- Zn5Te4Se (2 1 0) surface (I-4): r²SCAN+rVV10 E_surf 0.46 J/m²